Computed values

With PBEsol+D3(BJ), we obtain for a neutral H_i center in β-Si3N4 (28-atom cell, Si-rich growth conditions) (remark: doubtful: it includes the strain energy of another functional's geometry) an E_f of 3.41 eV. With GGA-PBEsol, we obtain for a neutral P interstitial in AlGaP2 in P4/mmm (32-atom cell, from the pure elements) an E_f of 1.23 eV. Calculations on a neutral O vacancy (site 1 of 2) in Al3GaO6 in R3 (40-atom cell, from the pure elements) with LDA (remark: doubtful: it includes the strain energy of another functional's geometry) yield an E_f of 7.14 eV. With MACE-MPA-0 (machine-learned potential), we obtain for a neutral V_Ti center (site 2 of 2) in Ti3TaSe8 in P-3m1, #164 (vs. pure elements, 36 atoms/cell) (remark: doubtful: it includes the strain energy of another functional's geometry) an E_f of 5.26 eV. Calculations on a neutral V_B center in MoB4 in Immm, #71 (25-atom cell, B-rich growth conditions) with GGA-PBE yield an E_f of 2.56 eV. With GGA-PBE, we obtain for a neutral V_Pt center in AuPt in P4/mmm, #123 (32-atom cell, Pt-rich growth conditions) (remark: doubtful: it includes the strain energy of another functional's geometry) an E_f of 0.18 eV. Calculations on a neutral V_As center in wurtzite AlAs in P63mc, #186 (36-atom cell, As-rich growth conditions) with PET-OMat-S (machine-learned potential) yield an E_f of 3.73 eV. Calculations on a neutral C interstitial in CSi3 in P3m1 (36-atom cell, Si-rich) with GGA-PBEsol yield an E_f of -0.44 eV. With GGA-PBE, we obtain for a neutral V_C center (site 2 of 2) in graphite (C) in P63/mmc, #194 (vs. pure elements, 36 atoms/cell) (remark: doubtful: it includes the strain energy of another functional's geometry) an E_f of 7.87 eV. With rev-vdW-DF2, we obtain for a neutral V_Al center (site 5 of 5) in Al10MoNb in P312, #149 (vs. pure elements, 36 atoms/cell) (remark: doubtful: it includes the strain energy of another functional's geometry) an E_f of 2.17 eV. Calculations on a neutral C vacancy in Nb2CN in P-3m1 (under +2% of biaxial strain in the (0001) plane, 36-atom cell, from the pure elements) with GGA-PBEsol yield an E_f of 1.37 eV. With GGA-PBEsol, we obtain for a neutral W vacancy in hexagonal WSi2 in P6222 (27-atom cell, Si-rich) (remark: doubtful: it includes the strain energy of another functional's geometry) an E_f of 1.15 eV. With PBE+D3(BJ), we obtain for a neutral V_O center (next to 1 As and 1 Si) in As2Si3O9 in P63/m, #176 (vs. pure elements, 28 atoms/cell) an E_f of 4.22 eV. With MACE-MPA-0 (machine-learned potential), we obtain for a neutral V_Co center in Ni6CoMn in P4/mmm, #123 (vs. pure elements, 32 atoms/cell) an E_f of 1.27 eV. Calculations on a neutral Nb_Al center in NbAlO4 in I-4m2, #119 (vs. pure elements, 30 atoms/cell) with MACE-MPA-0 (machine-learned potential) yield an E_f of 1.13 eV. Calculations on a neutral V_Te center (next to 1 Mg and 3 Zn) in Zn2MgTe3 in P3m1, #156 (vs. pure elements, 24 atoms/cell) with PBE+D4 (remark: doubtful: it includes the strain energy of another functional's geometry) yield an E_f of 3.08 eV. Calculations on a neutral V_O center (3-fold site) in TiO2 in Pnma, #62 (24-atom cell, O-rich growth conditions) with SevenNet-0 (machine-learned potential) yield an E_f of 5.34 eV. Calculations on a neutral Zn vacancy (site 1 of 2) in Mg2CdZnTe4 in P1 (32-atom cell, from the pure elements) with GGA-PBE yield an E_f of 2.67 eV. With MACE-MPA-0 (machine-learned potential), we obtain for a neutral V_Sb center in AlInAsSb in Pmm2, #25 (vs. pure elements, 32 atoms/cell) an E_f of 2.00 eV. Calculations on a neutral Sr vacancy in Sr2HfSnO6 in C2/m (30-atom cell, from the pure elements) with r²SCAN yield an E_f of 9.91 eV. With GGA-PBEsol, we obtain for a neutral O_i center in epsilon-Ti2N (24-atom cell, Ti-rich growth conditions) an E_f of -3.70 eV. Calculations on a neutral Sn-on-Bi antisite in SnBiSbTe4 in R3m (28-atom cell, from the pure elements) with LDA (remark: doubtful: it includes the strain energy of another functional's geometry) yield an E_f of 0.14 eV. Calculations on a neutral As vacancy (site 3 of 3) in In4PAs3 in R3m (32-atom cell, from the pure elements) with GGA-PBE (remark: doubtful: it includes the strain energy of another functional's geometry) yield an E_f of 1.93 eV. With r2SCAN+D3(BJ)-ATM, we obtain for a neutral C_i center in Zr3CN in R-3, #148 (vs. pure elements, 30 atoms/cell) an E_f of -1.75 eV. With MACE-MPA-0+D3(BJ) (machine-learned potential), we obtain for a neutral Sb vacancy in Al4PAs2Sb in Pmm2 (32-atom cell, from the pure elements) an E_f of 2.56 eV. With PBE+D4, we obtain for a neutral O vacancy in 2H-GaCuO2 in P63/mmc (32-atom cell, from the pure elements) (remark: doubtful: it includes the strain energy of another functional's geometry) an E_f of 4.58 eV. Calculations on a neutral W_Mo center in MoW7 in P-4m2, #115 (32-atom cell, Mo-rich growth conditions) with AM05 (remark: doubtful: it includes the strain energy of another functional's geometry) yield an E_f of -0.10 eV. Calculations on a neutral v_C center in VTiCN in R3m, #160 (vs. pure elements, 28 atoms/cell) with r2SCAN+rVV10 (remark: doubtful: it includes the strain energy of another functional's geometry) yield an E_f of 0.81 eV. Calculations on a neutral Si_Ge center (next to 2 Ge and 2 Si) in Ge3Si in P-1, #2 (32-atom cell, Si-rich growth conditions) with r²SCAN yield an E_f of 0.03 eV. Calculations on a neutral C vacancy (site 2 of 2) in Ta6C2N in P312 (27-atom cell, from the pure elements) with SCAN (remark: doubtful: it includes the strain energy of another functional's geometry) yield an E_f of 2.45 eV. Calculations on a neutral V_Al center in Al12Mo in Im-3, #204 (26-atom cell, Mo-rich growth conditions) with PET-OMAD-S (machine-learned potential) yield an E_f of 1.26 eV. With SevenNet-l3i5 (machine-learned potential), we obtain for a neutral V_Zn center in Zn2Mg3O5 in C2/m, #12 (vs. pure elements, 30 atoms/cell) an E_f of 4.10 eV.